{"compound": "hydroxylated (101) surface of α-cristobalite SiO₂ with 4.9 single silanol groups nm⁻²", "system": "etch step (*CH2)(*O)2SiF + CH3F(g) → (*O)2SiF2 + *CH2(CH3) (CH3F breaking the Si-C back bond; CH2 in place of one of the site's O neighbours), simulation cell with a 1.63 nm² cross-section parallel to the surface", "method": "ωB97M-V//r2SCAN+rVV10 with a CCSD(T) cluster correction", "remark": "not checked against measurements", "pre-reaction adsorption energy, negative for a bound state [eV]": -0.33}
{"compound": "Si(001)-(2×1) with all other surface sites capped by Cl", "system": "reaction Ge2H6(g) → GeH3* + GeH3* (dissociative adsorption) at the two atoms of one dimer (bare Si and bare Si), cell cross-section 2.36 nm² parallel to the surface", "method": "r2SCAN+rVV10", "remark": "not checked against measurements", "adsorption energy prior to reaction, negative for binding [eV]": -0.78, "energy of the product relative to the separated reactants [eV]": -2.67}